Computed values

Crystal; Space group; Functional; Rigidity modulus [GPa]; Young's modulus E [GPa]
dipotassium tetrathiomolybdate (K2MoS4); Pnma; r2SCAN; 9; 22